First-principles data

clean Ag(111) surface after uptake of 6.9 O atoms/nm², surface area of 0.86 nm² per cell by r2SCAN+rVV10 (remark: a rebuilt layer, which a real surface needn't reach) => mean Bader charge before the modification (surface Ag bonded to 2 O of the added atoms) -0.02 e, mean Bader charge after the modification (surface Ag bonded to 2 O of the added atoms) 0.44 e, mean length of the intact back bonds to Ag before the modification (surface Ag bonded to 2 O of the added atoms) 2.881 Å, mean length of the intact back bonds to Ag after the modification (surface Ag bonded to 2 O of the added atoms) 3.048 Å